| formula | symmetry | theory | calculated Eg [eV] |
|---|---|---|---|
| Rb8IBr4Cl3 | R-3m | HSE06 hybrid DFT | 5.32 |
| La2Ni4AlP3 | P-4m2 | HSE06 hybrid DFT | 0.00 |
| Cs4NaCuO2Se | P4/mmm | HSE06 hybrid DFT | 2.26 |
| CsAlPo2 | C2/c | HSE06 hybrid DFT | 2.28 |
| Ac2NbVO6 | R-3 | HSE06 hybrid DFT | 1.39 |
| Zr4Ir12B15 | P-1 | r2SCAN meta-GGA | 0.00 |
| K4Ce3InS8 | R-3m | r2SCAN+rVV10 | 0.00 |
| MnGeCl4 | C2/m | HSE06 hybrid DFT | 4.04 |